First-principles data

Crystal; Case; Theory; Remark; Energy change from the stoichiometric interface (relative to O2 at 0 K, uncorrected) [eV per O added]
wurtzite AlN(0001) capacitor with short-circuited Pt(111) electrodes; 8 cation planes thick, fcc Pt strained to fit the film, single domain, with 1/3 O added for each outermost cation at its top interface, polarized toward the top interface; r2SCAN+rVV10; "not checked against measurements; an electrode reconstructed; an interface reacted; an electrode reconstructed in the reference capacitor; includes any change in the interface's reconstruction"; -1.69
(001)-oriented polar orthorhombic ZrO2 (space group Pca2_1) between short-circuited (110)-oriented tungsten electrodes; 8 cation planes thick, bcc W strained to fit the film, abrupt single-domain model, polarization counted from cubic fluorite, with 1 O added for each outermost cation at its top interface, polarized toward the top interface; RPBE on r2SCAN+rVV10 geometries; "not checked against measurements; includes any change in the interface's reconstruction"; -3.22